Calculated properties

Compound, Symmetry, System, Theory, Remark, Result
ZnTe (F-43m) with Br on 1.56% of the Te sites (2.8×10²⁰ cm⁻³), -, "periodic array of neutral dopants, at the undoped r2SCAN+rVV10 lattice, no spin-orbit coupling", r²SCAN, the same calculation in HSE06 missed its lab check; the sampled k-points may miss some valleys, rise of the absorption edge (undoped host with as many electrons in jellium) 0.530 eV; optical effective mass (undoped host with as many electrons in jellium) 0.231 m_e; unscreened plasma energy (undoped host with as many electrons in jellium) 1.29 eV
In₂O₃ in the amorphous phase, -, "O atom (bonded to 4 In at 2.16 to 2.34 Å), melt-quench model no. 7, without defects", LAK on r2SCAN geometries, such values missed their lab check; a learned potential made the glass, quadrupole coupling C_Q of ¹⁷O 3.30 MHz
adsorbate-free Ta (110) facet, -, "surface Ta atom (bonded to 10 Ta, and to 2 C of the adsorbate; 0.1 Å above the adsorbate-free surface's top heavy atom; one of 2 alike) beside intact adsorbed pyridine, surface coverage 0.81 nm⁻²", RPBE ΔSCF on r2SCAN+rVV10 geometries, "its lab check passed, but had no case like this", "core-level Ta 4f7/2 binding energy (from the Fermi level, calibrated to one measured line) 22.04 eV; core-level Ta 4f7/2 binding-energy shift (relative to the substrate's own line) 0.47 eV"
the reaction Al(C2H5)2Cl* → Al(C2H5)Cl* + C2H5* on Al/Ru-terminated RuAl(110), -, -, RPBE//rev-vdW-DF2, this method puts whole depositions too far uphill, reaction energy (each species adsorbed separately) -0.16 eV
adsorbate-free Cu (111) facet, -, "C atom (in C6H5CoO; bonded to O and Co, and to Cu of the surface) of the adsorbed product of the step CoCp(CO)2 → Co(C5H5)(CO)* + CO*, surface coverage 1.14 nm⁻²", PBEsol ΔSCF on r2SCAN+rVV10 geometries, not checked against measurements; not fully relaxed in its magnetic state; the product may have lower forms, "core-level C 1s binding-energy shift (relative to C bonded to O and Co in gaseous CoCp(CO)2, after adding the adsorbate-free surface's work function) -2.13 eV"
O at an interstitial site in amorphous In-Ga-Zn oxide (In:Ga:Zn = 3:2:1 at. ratio), -, averaged across sites, HSE06 (relaxed in HSE06), a learned potential made the glass; not checked against measurements; it may sooner change its charge at some sites; a lower hop is often missed, "lowest single-hop barrier (charge -2, the spare oxide ion moves on) 0.78 eV"
HfZrO4, Pc, "C on O's site next to Mg on Hf's site, polar orthorhombic phase, Hf and Zr in alternate (001) planes, charge -2, at a 3-fold site of O, C1 symmetry, local vibrational mode: the only one, mainly a stretch of O-C", PBEsol at r2SCAN's lattice, "its lab check passed, but had no case like this", harmonic wavenumber 868 cm-1
monoclinic HfO2, P21/c, "C on O's site next to Sn on Hf's site, on the O site with 4 Hf neighbours at a mean 2.20 Å, net spin 1 μB at charge -1 and 0 μB at charge -2", HSE, "one charge is never the lowest (negative U); the host also self-traps holes; from an extrapolated curve; such barriers missed their lab check, and real ones can be far lower", classical capture barrier from the configuration-coordinate curves (hole capture at charge -2) 1.15 eV
alpha-gallium mononitride, -, "Ga vacancy next to substitutional Fe on the Ga site, minimum-energy configuration at every charge state", HSE, the spin is unsure; not checked against measurements, "lowest principal value of the elastic dipole (positive if it expands the crystal) (charge +1, Fermi level at the valence band top) 6.8 eV; middle principal value of the elastic dipole (positive if it expands the crystal) (charge +1, Fermi level at the valence band top) 9.0 eV; highest principal value of the elastic dipole (positive if it expands the crystal) (charge +1, Fermi level at the valence band top) 10.1 eV"
an extra Ni atom in amorphous InGaZnO4, -, "charge +3, mean over cells", HSE06 on r2SCAN geometries, not checked against measurements; a learned potential made the glass; an electronic state is unsure; charge or spin leaves the guest in some cells, barrier to migrate 10 Å from its lowest site 2.87 eV
interstitial Ni in porous organosilicate glass (SiCOH) (methyl:Si ratio 2:3), -, "ground-state site in each structural model, averaged over models", r²SCAN, not checked against measurements; the glass is a bond-switching model, transition level above valence band (+2/+1) 1.03 eV; transition level above valence band (+1/0) 3.42 eV; transition level above valence band (0/-1) 5.20 eV
amorphous In-Zn oxide (In:Zn = 1:2), -, metal atom (of those within 4 Å) whose 1s level changes most at an O vacancy (charge +2), LAK ΔSCF on r2SCAN geometries, "not checked against measurements; a learned potential made the glass; without the cell's charged background, about 0.2 eV higher per unit of positive charge; some sites aren't minima in HSE06; some sites include a lasting rearrangement of the glass", "core-level In 3d binding-energy shift (relative to its element's mean in the defect-free film, mean over 9 sites where that is In) 0.30 eV; core-level In 3d binding-energy shift (relative to its element's mean in the defect-free film, lowest of 9 sites where that is In) -0.07 eV; core-level In 3d binding-energy shift (relative to its element's mean in the defect-free film, highest of 9 sites where that is In) 0.54 eV"